Simulation summary

formula; symmetry; case; functional; theoretical Eg^dir [eV]
C22H18B2; P21/c; at 4 gigapascals; TASK; 2.567